According to r2SCAN meta-GGA, a sheet of GaS has a calculated smallest direct gap of 3.192 eV.
According to SevenNet-l3i5 (machine-learned potential), YIn2AlO6 (R3, rhombohedral) (same cell size and shape as ScIn2AlO6) (remark: without LO-TO splitting) has a highest zone-center phonon frequency of 679 cm-1.
According to DFT-LDA, PbGe3SSe3 (Pm, monoclinic) has a hole mass (harmonic mean over directions) of 0.392 m_e.
According to Stillinger-Weber (force field), zinc-blende ZnSe ([111] axis strained uniaxially by +2%) has an energy relative to the unstrained cell of 2.286 meV/atom and a uniaxial stress, positive in tension of 1.659 GPa.